Computed values

| Crystal | Space group | Method | Result |
|---|---|---|---|
| potassium rhodium telluride KRhTe₂ | R3̄m | PET-MAD-S 1.6 (machine-learned potential) | E_f -0.7 eV/atom |
| InGa3TeSe2S | Cm | SevenNet-0+D3(BJ) (machine-learned potential) | bulk modulus B 27 GPa |